Computed values

amorphous Al2O3 film surface with an areal OH density of 7.2/nm², diethylzinc adsorbed on a full inhibitor layer of aniline (bound by aniline + OH* → C6H6N* + H2O; 4.5 per nm²), less one molecule per cell,, in-plane cell area 1.11 nm², pressure of the gas 10 Pa / transition-state theory on ωB97M-V//r2SCAN+rVV10 (remark: not checked against measurements; crowded by its periodic images; one patch of a glass that a learned potential made; the slab has a lower form; with estimated vibrations) / log10 of the equilibrium fractional coverage by the intact molecule, ignoring reactions (250 °C) -7.3
clean (111) surface of copper, reaction [C6H6N]* + Ru(EtCp)(dmpd) → dmpd* + [C6H6N]Ru(EtCp) (Ru(EtCp)(dmpd) = (2,4-dimethylpentadienyl)(ethylcyclopentadienyl)ruthenium) at a full inhibitor layer of aniline (bound by aniline → C6H6N* + ½ H2; 5.4 per nm²), less one molecule per cell,, in-plane cell area 1.48 nm², pressure of the gas 10 Pa / transition-state theory on optB88-vdW//r2SCAN+rVV10 (remark: not checked against measurements; a higher saddle may lie on the way; a surface atom is drawn up, over an unknown barrier; no saddle was found; the products lie above the transition state; with estimated vibrations) / log10 of the net rate per site in s⁻¹, ignoring competing reactions (150 °C) -43.6 / log10 of the net rate per site in s⁻¹, ignoring competing reactions (250 °C) -34.9 / log10 of the net rate per site in s⁻¹, ignoring competing reactions (350 °C) -29.1
clean TiN (100) facet, reaction [C3H3N2]* + Ru(EtCp)2 → EtCp* + [C3H3N2]Ru(EtCp)* (Ru(EtCp)2 = bis(ethylcyclopentadienyl)ruthenium) at a full inhibitor layer of imidazole (bound by imidazole → C3H3N2* + ½ H2; 3.9 per nm²), in-plane cell area 1.78 nm² / optB88-vdW//r2SCAN+rVV10 (remark: not checked against measurements; other bonds change too) / reaction energy (from the separated reactants to the adsorbed products) -0.70 eV
disordered RuO2 layer on Ru(0001), with 3.8 OH per nm² (a model of ruthenium's native oxide), reaction [C4H11O3P]* + Ru(tmm)(CO)3 → [C4H11O3P]Ru(tmm)(CO)2* + CO (Ru(tmm)(CO)3 = tricarbonyl(trimethylenemethane)ruthenium) at a full inhibitor layer of butylphosphonic acid (bound by BuPO3H2 + OH* → PC4H10O3* + H2O; 3.8 per nm²), less one molecule per cell,, in-plane cell area 1.57 nm² / optB88-vdW//r2SCAN+rVV10 (remark: not checked against measurements; its electronic state is in doubt; one patch of a glass that a learned potential made; the reference layer relaxed to a lower form) / reaction energy (from the separated reactants to the adsorbed products) 0.69 eV
amorphous MoO3 with 4.1 OH per nm² (a model of molybdenum's native oxide), reaction [C5H4N]H* + MoO2Cl2 → [C5H4N]MoO2Cl* + HCl at a full inhibitor layer of pyridine (bound by pyridine → C5H4N* + H*; 2.0 per nm²), 1.46 nm² cell / HSE06-D3(BJ)//r2SCAN+rVV10 (remark: not checked against measurements; a structure isn't fully relaxed; from a constrained structure, not a true saddle; its electronic state is in doubt; one patch of a glass that a learned potential made) / activation barrier (from the adsorbed state) 1.28 eV
wurtzite CoO(0001) with 5.7 bridging OH per nm² (a model of cobalt's native oxide), MoCl5 adsorbed on a full inhibitor layer of butylphosphonic acid (bound by BuPO3H2 → PC4H10O3* + H*; 2.8 per nm²), less one molecule per cell,, 1.40 nm² cell / transition-state theory on rev-vdW-DF2//r2SCAN+rVV10 (remark: not checked against measurements; its electronic state is in doubt; this method nearly closes the oxide's gap; with estimated vibrations) / Arrhenius activation energy of molecular desorption (400 °C) 1.57 eV / log10 of the rate constant of molecular desorption in s⁻¹ (250 °C) 2.6 / log10 of the rate constant of molecular desorption in s⁻¹ (400 °C) 5.9 / log10 of the rate constant of molecular desorption in s⁻¹ (550 °C) 8.1
amorphous SiO2 film surface with an areal OH density of 4.1/nm², reaction O-[C3H9Si]* + Ta(NtBu)(NMe2)3 → O-Ta(NtBu)(NMe2)2* + [C3H9Si]NMe2 (Ta(NtBu)(NMe2)3 = (tert-butylimido)tris(dimethylamido)tantalum) at a full inhibitor layer of (dimethylamino)trimethylsilane (bound by SiMe3(NMe2) + H* → SiC3H9* + C2H7N; 2.8 per nm²), less one molecule per cell,, in-plane cell area 1.45 nm² / ωB97M-V//r2SCAN+rVV10 (remark: not checked against measurements; one patch of a glass that a learned potential made; the slab has a lower form) / reaction energy (from the separated reactants to the adsorbed products) 0.26 eV / reaction energy (from the separated reactants to the separated products) 0.06 eV
HfO2(-111) (monoclinic, hydroxylated, terminal OH 2.3/nm², bridging OH 2.3/nm²), reaction BuSH → SBu* + H* (by S-H scission; BuSH = butanethiol), in-plane cell area 1.31 nm² / r2SCAN+rVV10 / Bader charge of the reacting Hf atom at the transition state 2.69 e / Bader charge of the reacting O atom at the transition state -1.23 e / Bader charge of the reacting S atom at the transition state -0.48 e / Bader charge of the reacting H atom at the transition state 0.43 e